First-principles data

* Cd3BeS4 (I-42m, no. 121): PBEsol, with HSE06's band energies electron weighted mobility μw (mobility × DOS mass^(3/2)) 32 cm²/(V s), electron mobility μn parallel to c (tetragonal, trigonal or hexagonal symmetry) 300 cm²/(V s)
* rocksaline MgMoN2: PBEsol, with HSE06's band energies electron weighted mobility μw (mobility × DOS mass^(3/2)) 790 cm²/(V s), hole mobility weighted by the density-of-states effective mass to the power 3/2 190 cm²/(V s), in-plane hole mobility (ab plane of a tetragonal, trigonal or hexagonal crystal) 750 cm²/(V s), electron mobility μn parallel to c (tetragonal, trigonal or hexagonal symmetry) 0.0 cm²/(V s), ambipolar carrier mobility 265 cm²/(V s)
* Ag2WSe4 (I-42m): PBEsol, with HSE06's band energies electron weighted mobility μw (mobility × DOS mass^(3/2)) 95 cm²/(V s), electron mobility μn parallel to c (tetragonal, trigonal or hexagonal symmetry) 60 cm²/(V s)
* HgAs2O6 (P-31m, no. 162): PBEsol, with HSE06's band energies electron weighted mobility μw (mobility × DOS mass^(3/2)) 23 cm²/(V s), electron mobility along the c axis 160 cm²/(V s)
* defect chalcopyrite CdGa2Se4: PBEsol, with HSE06's band energies electron weighted mobility μw (mobility × DOS mass^(3/2)) 36 cm²/(V s), electron mobility along the c axis 420 cm²/(V s)
* ZnBeO2 (I-42d, no. 122): PBEsol, with HSE06's band energies electron weighted mobility μw (mobility × DOS mass^(3/2)) 46 cm²/(V s), electron mobility μn parallel to c (tetragonal, trigonal or hexagonal symmetry) 160 cm²/(V s)
* Li2WS4 (P-42m, no. 111): PBEsol, with HSE06's band energies electron weighted mobility μw (mobility × DOS mass^(3/2)) 52 cm²/(V s), electron mobility μn parallel to c (tetragonal, trigonal or hexagonal symmetry) 40 cm²/(V s)
* ordered Mg0.25Zn0.75Te (I-42m, no. 121): PBEsol, with HSE06's band energies electron weighted mobility μw (mobility × DOS mass^(3/2)) 44 cm²/(V s), electron mobility along the c axis 830 cm²/(V s)
* chalcopyrite NaPN2 (I-42d, no. 122): PBEsol, with HSE06's band energies electron weighted mobility μw (mobility × DOS mass^(3/2)) 38 cm²/(V s), hole mobility weighted by the density-of-states effective mass to the power 3/2 110 cm²/(V s), in-plane hole mobility (ab plane of a tetragonal, trigonal or hexagonal crystal) 6 cm²/(V s), electron mobility μn parallel to c (tetragonal, trigonal or hexagonal symmetry) 46 cm²/(V s), ambipolar carrier mobility 10.5 cm²/(V s)
* Zn4O3S (I-42m, no. 121): PBEsol, with HSE06's band energies electron weighted mobility μw (mobility × DOS mass^(3/2)) 47 cm²/(V s), electron mobility along the c axis 490 cm²/(V s)
* CdAs2O6 (P-31m): PBEsol, with HSE06's band energies electron weighted mobility μw (mobility × DOS mass^(3/2)) 26 cm²/(V s), electron mobility along the c axis 120 cm²/(V s)
* K4BeAs2 (R-3m, no. 166): PBEsol, with HSE06's band energies electron weighted mobility μw (mobility × DOS mass^(3/2)) 14 cm²/(V s), electron mobility μn parallel to c (tetragonal, trigonal or hexagonal symmetry) 86 cm²/(V s)
* Zn4O3Se (I-42m, no. 121): PBEsol, with HSE06's band energies electron weighted mobility μw (mobility × DOS mass^(3/2)) 51 cm²/(V s), electron mobility along the c axis 670 cm²/(V s)
* BaZnO2 (P3_121, no. 152): PBEsol, with HSE06's band energies electron weighted mobility μw (mobility × DOS mass^(3/2)) 16 cm²/(V s), hole mobility weighted by the density-of-states effective mass to the power 3/2 19 cm²/(V s), in-plane hole mobility (ab plane of a tetragonal, trigonal or hexagonal crystal) 2 cm²/(V s), electron mobility μn parallel to c (tetragonal, trigonal or hexagonal symmetry) 72 cm²/(V s), ambipolar carrier mobility 3.5 cm²/(V s)
* Cu2InBSe4 (I-4, no. 82): PBEsol, with HSE06's band energies electron weighted mobility μw (mobility × DOS mass^(3/2)) 74 cm²/(V s), electron mobility μn parallel to c (tetragonal, trigonal or hexagonal symmetry) 1200 cm²/(V s)